PET-OMAD-S (machine-learned potential) predicts that Zr8C5N (space group Immm, No. 71) has an enthalpy of formation of -1.0 eV atom⁻¹.
HSE06 hybrid DFT predicts that TaW2MoP4 (space group P-6m2, No. 187) (remark: doubtful: it includes the strain energy of another functional's geometry) has an enthalpy of formation of -0.7 eV atom⁻¹.
r²SCAN+D3(BJ) gives ZrMoO5 (space group C2/c) an enthalpy of formation of -2.7 eV atom⁻¹.
PET-OMAD-S (machine-learned potential) predicts that Mg2Ir2Li3Zn (space group C222, No. 21) has an enthalpy of formation of -0.2 eV atom⁻¹.
rVV10 predicts that VSnPtSe6 (space group Cm) has an enthalpy of formation of -0.4 eV atom⁻¹.
optB86b-vdW predicts that HfZrSn2Se8 (space group P-1) (remark: doubtful: it includes the strain energy of another functional's geometry) has an enthalpy of formation of -0.8 eV atom⁻¹.
r²SCAN-L gives NpPd2Si2 (space group I4/mmm) (remark: not the ground state; doubtful: it includes the strain energy of another functional's geometry) an enthalpy of formation of -0.7 eV atom⁻¹.
DFT-LDA gives YSc3BiTe3 (space group Amm2, No. 38) an enthalpy of formation of -1.2 eV atom⁻¹.
mBEEF gives Fe4Te3SeS4 (space group Cm) an enthalpy of formation of -0.2 eV atom⁻¹.
PET-OMat-S (machine-learned potential) gives Ca3Ni2Ga4 (space group C2/m, No. 12) an enthalpy of formation of -0.4 eV atom⁻¹.
DFT (PBEsol) gives Ga4Al3In3P4Sb6 (space group Cm, No. 8) an enthalpy of formation of -0.2 eV atom⁻¹.
rVV10 predicts that GaGeTe3 (space group P-31m) has an enthalpy of formation of -0.1 eV atom⁻¹.
MACE-MPA-0 (machine-learned potential) predicts that In3Au2P5 (space group C2/m, No. 12) has an enthalpy of formation of 0.1 eV atom⁻¹.
mBEEF predicts that NiPtAl (space group Pnma, No. 62) has an enthalpy of formation of -0.8 eV atom⁻¹.
PET-OMat-S (machine-learned potential) gives Sc5Al3 (space group I4/mmm) an enthalpy of formation of -0.3 eV atom⁻¹.
PET-OMat-S (machine-learned potential) predicts that Pt7Cu5 (space group C2/m, No. 12) has an enthalpy of formation of -0.1 eV atom⁻¹.
DFT-LDA predicts that Fe2Co3Pt2 (space group C2/m, No. 12) (remark: doubtful: it includes the strain energy of another functional's geometry) has an enthalpy of formation of 0.0 eV atom⁻¹.
HSE06 hybrid DFT predicts that MnFe3PtPd (space group Pmm2, No. 25) (remark: doubtful: it includes the strain energy of another functional's geometry) has an enthalpy of formation of -0.3 eV atom⁻¹.
PET-OMAD-S (machine-learned potential) gives Zr4Ta2NbVGe4 (space group C2/m, No. 12) an enthalpy of formation of -0.7 eV atom⁻¹.
r²SCAN+D3(BJ) gives Cu2B2S2TeSe (space group C2, No. 5) (remark: doubtful: it includes the strain energy of another functional's geometry) an enthalpy of formation of -0.2 eV atom⁻¹.
MACE-MPA-0 (machine-learned potential) gives CaCuAs (space group I4_1md, No. 109) an enthalpy of formation of -0.8 eV atom⁻¹.
N12 gives Co3Pd2Ni3 (space group R3m, No. 160) (remark: doubtful: it includes the strain energy of another functional's geometry) an enthalpy of formation of 0.1 eV atom⁻¹.
MACE-MPA-0 (machine-learned potential) predicts that Ta4CoSi (space group I422, No. 97) has an enthalpy of formation of -0.4 eV atom⁻¹.
HSE06 hybrid DFT gives CuInSnTe4 (space group I-4, No. 82) an enthalpy of formation of -0.3 eV atom⁻¹.